Computed values

formula; system; method; remark; grafting energy per additional molecule between grafting densities of 3.49 and 5.23 nm⁻² (negative = favourable) [eV]
bare rutile TiO2(110); ordered monolayer of the thiol C2H6S (R-SH → RS* + H*, R = ethyl, H* on a surface anion); BEEF-vdW on rev-vdW-DF2 geometries; "not checked against measurements; sensitive to the slab's thickness; a small difference, which magnifies errors; at one density or more, not every molecule is bonded to the surface; at one density or more, protons moved, so the layer isn't quite the equation's product"; -0.2